DFT results

Be5Pt in F-43m, -2.4% biaxial strain in the (001) plane by DFT-PBEsol (remark: doubtful: the gap is so narrow that the bands may be crossed or inverted) => calculated band gap 0.08 eV
Mg4Pt3AuGa2 in C2, no. 5, (001)-plane biaxial strain: +1% by DFT-HSE06 => calculated band gap 0.00 eV
Li2SrCaBi2 in P-3m1, no. 164 by GW (G₀W₀@PBEsol) => calculated band gap 1.01 eV
RbRhSe2 in R3m, on the lattice of RbRhS2 by DFT-HSE06 => calculated band gap 1.92 eV